α-cristobalite SiO2(101) surface with 4.9 single silanol groups/nm², reaction O-W(NtBu)2(NMe2)* + NH3 → O-W(NtBu)(NH2)(NHtBu)(NMe2)* (addition across a double bond; following O-H* + W(NtBu)2(NMe2)2 → O-W(NtBu)2(NMe2)* + HNMe2; the grafted W is bonded to one O of the surface), 1.63 nm² cell by r2SCAN+rVV10 -> computed thin-slab band gap including surface states before the reaction 4.19 eV, computed thin-slab Eg at the TS including surface states 3.56 eV, computed thin-slab band gap including surface states with the products adsorbed 3.65 eV
hydrogen-passivated Si0.5Ge0.5(100)-2×1 surface with a single H bonded to every dimer atom, etch step (*Si)2GeH2 → the surface without it + GeH2(g) (GeH2 leaving; once the site has reacted with 1 H2), at the Ge that starts bonded to H at 1.53, H at 1.54, Si at 2.39 and Si at 2.40 Å, whose 2.40 Å bond breaks, whose 2.39 Å bond breaks, 1.22 nm² cell by HSE06-D3(BJ)//r2SCAN+rVV10 (remark: its k-points omit Γ, so the gap may be too wide; one random arrangement of the alloy) -> computed band gap of the thin slab before the reaction step, including surface states 2.12 eV, vacuum-referenced highest occupied eigenvalue of the slab prior to the step -5.26 eV, energy of the lowest unoccupied state of the initial slab, referenced to vacuum -3.15 eV, computed gap between the highest occupied and lowest unoccupied levels of the thin slab, surface states included, after the step and loss of any gaseous product 1.04 eV, vacuum-aligned highest occupied level of the product slab, free of gaseous products -5.34 eV, vacuum-aligned lowest unoccupied level of the product slab, free of gaseous products -4.31 eV
Si(110) with a monolayer of F (one on each outermost Si atom), etch step (*Si)(*SiF)SiF2 + F(g) → (*SiF)SiF3 + *Si• (F• breaking the Si-Si back bond; once the site has reacted with 1 F2), 1.25 nm² cell by HSE06-D3(BJ)//r2SCAN+rVV10 (remark: its k-points omit Γ, so the gap may be too wide) -> computed band gap of the thin slab before the reaction step, including surface states 2.45 eV, vacuum-referenced highest occupied eigenvalue of the slab prior to the step -7.45 eV, energy of the lowest unoccupied state of the initial slab, referenced to vacuum -4.99 eV, computed band gap of the thin slab with adsorbed products, including surface states 1.50 eV